Computed values

WC predicts that K6Au2SeS3 (space group No. 146) has a calculated bandgap energy of 2.34 eV.
r²SCAN+rVV10 gives B3N2As (space group No. 119) (P = 2.5 GPa) a volume per atom of 8.1 Å^3/atom.
vdW-DF-C09 gives LaZn3 (space group No. 59) (at the lattice parameters of LaAl3) a calculated bandgap energy of 0.00 eV.
PET-OMat-S+D3(BJ) (machine-learned potential) gives TlSiS3 (space group No. 162) (remark: without LO-TO splitting) a highest phonon wavenumber at q = 0 (without LO–TO splitting) of 542 cm-1.
DFT-PBEsol predicts that Hg2Zn3S4Se (space group R3m) has a K0 of 66 GPa.
mBEEF gives alpha-GeTe ((10-10) in-plane biaxial strain of -1.6%) an E_strained − E_unstrained of 3.583 meV atom⁻¹ and an average of the two in-plane principal stresses (tension taken as positive) of -1.286 GPa.
MACE-MPA-0 (machine-learned potential) predicts that PdIn (space group No. 221) (uniaxially strained by +2.25% along [111]) (remark: without LO-TO splitting) has a highest phonon wavenumber at q = 0 (without LO–TO splitting) of 135 cm-1.
MACE-MPA-0 (machine-learned potential) gives Ag2HgSnS2TeSe (space group No. 1) an isotropic shear modulus μ (Hill approximation) of 10.83 GPa, a polycrystalline Young's modulus (Hill) of 29.70 GPa, a highest Γ-point phonon frequency of the simulation cell of 277.1 cm-1, a formation energy referenced to the C2 phases of Ag2HgSnS2Se2 and Ag2HgSnS2Te2 of 1.234 meV atom⁻¹, a ν_VRH of 0.372 and a polycrystalline longitudinal sound velocity of 3.011 km/s.